Calculated properties

With DFT-PBE, we obtain for ordered PtSi0.75Ge0.25 (Pm) (remark: doubtful: it includes the strain energy of another functional's geometry) an alloy formation enthalpy from the Pnma parent compounds PtSi and PtGe of 5.534 meV/atom.